Computed values

r2SCAN-L predicts that Sn2Cu2Ni [P-6m2] has a density of states N(E) averaged over approximately E_F ± 0.2 eV of 0.276 states/eV per atom.

HISS+SOC gives Au6In [P4/mmm] a volume per atom of 19.1 Å^3/atom.